DFT results

c-C5* → CCCCC* step on the Mo (110) facet, ring-C5: a ring of bare carbon atoms by harmonic transition-state theory on rev-vdW-DF2 (remark: this method missed its lab check on barriers) → log10 of the forward rate coefficient in s⁻¹ at 200 °C 9.5, log10 of the forward rate coefficient in s⁻¹ at 300 °C 10.2, log10 of the forward rate coefficient in s⁻¹ at 400 °C 10.6, 300 °C reverse rate constant, log10(k/s⁻¹) -1.3
reaction Ru(EtCp)(dmpd)* → Ru(EtCp)* + dmpd* on Ru(0001) precovered with 5.0 O per nm², 1.59 nm² cell, dmpd: 2,4-dimethylpentadienyl by harmonic transition-state theory on optB88-vdW//rev-vdW-DF2 (remark: the same calculation in rev-vdW-DF2 missed its lab check on clean surfaces' barriers; the barrier may be too high, as the path starts above the reactants' lowest state; the path may rise further; only an estimate, as no saddle converged; may be too fast, as any rise to the separated fragments isn't counted) → log10 of the forward rate coefficient in s⁻¹ at 200 °C -9.7, log10 of the forward rate coefficient in s⁻¹ at 300 °C -5.9, log10 of the forward rate coefficient in s⁻¹ at 400 °C -3.3, log10 of the reactive sticking probability at 300 °C, assuming no blocking by the layer -8.5